Calculated properties

| compound | symmetry | system | method | remark | result |
|---|---|---|---|---|---|
| SiC | P63mc | Nb dopant on the Si sublattice at the C core of the 90° Shockley partial on the basal plane, 4H polytype, Burgers vector 1/3⟨1-100⟩, line along ⟨11-20⟩, glide plane (0001), core structure: glide set, with the double-period reconstruction, one defect per 12.3 Å of line | r2SCAN | this method missed its lab check in Si; an electronic state is unsure | binding energy to the dislocation (positive = attractive) at a Fermi level 0.48 eV above the VBM 0.94 eV; binding energy to the dislocation (positive = attractive) at a Fermi level 2.4 eV above the VBM 3.10 eV |
| Si | Fd-3m | Nb_Si at the perfect screw dislocation, Burgers vector 1/2⟨110⟩, line along ⟨110⟩, core structure: glide set, reconstructed with a double period, one defect per 15.4 Å of line | r2SCAN | this method missed its lab check | dislocation binding energy of the defect with charge 0, positive if attractive 1.72 eV |
| GaAs | F-43m | Sb on As's site at the Ga core of the 90° Shockley partial, Burgers vector 1/6⟨112⟩, line along ⟨110⟩, glide plane (111), core structure: glide set, with the double-period reconstruction, one defect per 16.0 Å of line | HSE06 on r2SCAN geometries | the same calculation in r2SCAN missed its lab check in Si | binding energy to the dislocation (positive = attractive) at a Fermi level 0.45 eV above the VBM 0.52 eV; binding energy to the dislocation (positive = attractive) at a Fermi level 1.19 eV above the VBM 0.41 eV |